Formula; Symmetry; Theory; 15 component of the elastic stiffness tensor in Voigt notation [GPa]
IrCoF6; R-3, #148; r2SCAN+U; 0.2